{"formula": "a free-standing (011) film of 12 cation layers cut from polar orthorhombic (Pca21) ZrO2", "case": "polar axis c, with 1 × (OH⁻ added on the positive face and H⁺ added on the negative face) per 38 Å² cell", "xc": "r2SCAN+rVV10", "remark": "not checked against measurements; sensitive to the arrangement of H; the k-mesh can miss a band edge", "electron affinity from the bulk CBM at the positive polar surface [eV]": 2.91, "EA (bulk band edge, negative polar face) [eV]": 1.66}
{"formula": "a free-standing (110) film of 6 cation layers cut from tetragonal (P42/nmc) HfO2", "case": "indexed on a 3.6 × 3.6 × 5.2 Å cell, with 2 × (O added as a peroxide) on each face per 26 Å² cell", "xc": "HSE06 on r2SCAN+rVV10 geometries", "remark": "not checked against measurements; the k-mesh can miss a band edge", "bulk-referenced electron affinity (average of the two surfaces) [eV]": 2.99}
{"formula": "freestanding Hf0.5Zr0.5O2 membrane with (001) faces and 6 cation layers, derived from the tetragonal P42/nmc polymorph", "case": "planes indexed in a 3.6 × 3.6 × 5.2 Å lattice, alternating hafnium and zirconium planes, NH replacing oxygen at 1 site(s) per 26 Å² on each face", "xc": "one-shot HSE06 on r2SCAN+rVV10 orbitals and geometries", "remark": "not checked against measurements; sensitive to the arrangement of H; the k-mesh can miss a band edge", "bulk-referenced electron affinity (average of the two surfaces) [eV]": 1.90}